According to r²SCAN, Ni7 P2 Sb1 (No. 139) has an average volume per atom of 12 Å3/atom.
At the r2SCAN+rVV10 level, Al1 Cl6 In1 Pb1 (No. 149) shows an ab-plane effective electron mass of 0.68 m0 and an electron effective mass along [001] of 2.7 m0.